First-principles data

1. Cs2Li3GaS4 in C222: DFT-PBE net spin moment 0.0 μB/atom
2. manganese diiodide (MnI2) in No. 227: r2SCAN+U (remark: the magnetic order is undecided) net spin moment 1.7 μB/atom
3. K2SrOsO6 in No. 14: DFT-PBE net spin moment 0.0 μB/atom
4. Sr2CuGe2O7 in C2/c: DFT (r2SCAN) net spin moment 0.0 μB/atom
5. Li2GeWO6 in No. 34: DFT (r2SCAN) net spin moment 0.0 μB/atom
6. BaLu2ZnO5 in Pmmn: DFT (r2SCAN) net spin moment 0.0 μB/atom
7. KF3 in No. 140: r2SCAN+rVV10 net spin moment 0.0 μB/atom
8. IrCuBe2 in Fm-3m: DFT (r2SCAN) net spin moment 0.0 μB/atom
9. DyNi4In in F-43m: DFT-PBE (remark: 4f moments left out) net spin moment 0.0 μB/atom
10. Cs2CaThO4 in No. 58: DFT (r2SCAN) net spin moment 0.0 μB/atom
11. MnNiSi in No. 129: r2SCAN+rVV10 net spin moment 1.0 μB/atom; vs observed: MnNiSi (Pnma): saturation moment per atom 0.773 μB (300 K, at 20 kOe)
12. Nb3C2N in No. 164: DFT (r2SCAN) net spin moment 0.0 μB/atom
13. RbVTe2 in No. 166: DFT-PBE net spin moment 0.5 μB/atom
14. ferrous iodide (FeI2) in No. 137: r2SCAN+rVV10 net spin moment 0.0 μB/atom
15. cobaltous perchlorate (Co(ClO4)2) in No. 148: r2SCAN+rVV10 (remark: the magnetic order is undecided) net spin moment 0.3 μB/atom
16. NaAgMnTe2 in No. 43: r2SCANh net spin moment 0.0 μB/atom
17. dichromium pentoxide (Cr2O5) in No. 12: r2SCAN+U net spin moment 0.0 μB/atom
18. Na2FeIO6 in P21/c: r2SCAN+U net spin moment 0.0 μB/atom
19. PrAlSi in I41md: DFT-PBE (remark: 4f moments left out) net spin moment 0.0 μB/atom
20. Rb3VCl5 in No. 193: r2SCAN+rVV10 net spin moment 0.0 μB/atom
21. Ba2TiPoO6 in Fm-3m: hybrid DFT (HSE06) net spin moment 0.0 μB/atom
22. AuInO2 in No. 166: r2SCAN+rVV10 net spin moment 0.0 μB/atom
23. Li5Hg2As3Se12 in I-4: DFT (r2SCAN) net spin moment 0.0 μB/atom
24. Ra2FeRuO6 in No. 186: r2SCAN+U net spin moment 0.2 μB/atom
25. TlFeCr2O8 in No. 12: r2SCAN+U net spin moment 0.0 μB/atom
26. (N2S3)(AsF6)2 in No. 1: r2SCAN+D4 net spin moment 0.0 μB/atom
27. elpasolite K2NaInF6: PBE0 net spin moment 0.0 μB/atom
28. Cu2ZnMn2Se4 in No. 42: DFT (r2SCAN) net spin moment 0.0 μB/atom
29. La2Pd3Si5 in No. 72: DFT (r2SCAN) net spin moment 0.0 μB/atom
30. ordered Sr0.5Ca0.5PbO3 in No. 31: DFT (r2SCAN) net spin moment 0.0 μB/atom
31. K2Pd4As2F in No. 166: DFT (r2SCAN) net spin moment 0.0 μB/atom
32. CuZnGaSe3 in Cc: DFT (r2SCAN) net spin moment 0.0 μB/atom